DFT results

formula & symmetry & system & method & result \\
\hline
lithium chromium titanate (LiCrTiO$_4$) & Imma, no. 74 & +2.4% biaxial strain in the (010) plane & PBEsol & longest distance from Cr to its first shell of neighbours 2.007 Å; strain normal to the (010) plane -1.313 % \\
TaWCr$_2$P$_4$ & Amm2, no. 38 & at 6 GPa & r²SCAN & longest distance from Cr to its first shell of neighbours 2.362 Å; change in volume -2.678 % \\
KFeCr$_2$O$_8$ & C2/m, no. 12 & +1% biaxial strain in the (001) plane & PBE & longest distance from Cr to its first shell of neighbours 1.685 Å; strain normal to the (001) plane -0.867 % \\
PtCrO$_2$ & C2/m, no. 12 & +1.5% uniaxial strain along [001] & PBE & longest distance from Cr to its first shell of neighbours 1.988 Å; mean transverse strain -0.546 % \\
ZrTiCr2Fe2 & Amm2 & -1% biaxial strain in the (010) plane & PBE & longest distance from Cr to its first shell of neighbours 2.507 Å; strain normal to the (010) plane 0.976 % \\
MnP-type chromium monophosphide & - & -1.5% biaxial strain in the (100) plane & PBE & longest distance from Cr to its first shell of neighbours 2.389 Å; strain normal to the (100) plane 1.137 % \\
NaLiCr2F8 & Immm & +0.8% biaxial strain in the (100) plane & PBEsol & longest distance from Cr to its first shell of neighbours 1.956 Å; strain normal to the (100) plane -0.280 % \\
Hf$_3$Nb$_2$Cr$_3$N$_8$ & Pm, no. 6 & +1.5% biaxial strain in the (100) plane & PBEsol & longest distance from Cr to its first shell of neighbours 2.183 Å; strain normal to the (100) plane -1.000 % \\